First-principles data

Task: estimate the HSE06//r2SCAN+rVV10 result for the removal of one surface atom as PI3(g) on initially clean InP(110) after adsorption of 8.2 I atoms per nm² (1.47 nm² surface cell) (remark: not checked against measurements; a rebuilt layer, which a real surface needn't reach; an upper bound).
Answer: ΔE_removal at the most favorable site found, with any ligands drawn from the surface 2.93 eV

Task: estimate the r2SCAN+rVV10 result for the reaction N2H4 → NHNH2* + H* (dissociative adsorption) on unpassivated Pd(111) surface (1.05 nm² surface cell) (remark: not checked against measurements; r2SCAN+rVV10's magnetism here may be an artefact).
Answer: adsorption energy before reaction, E(adsorbed) − E(separated) -1.32 eV and reaction energy with the separated reactants as the zero of energy, to the product -1.31 eV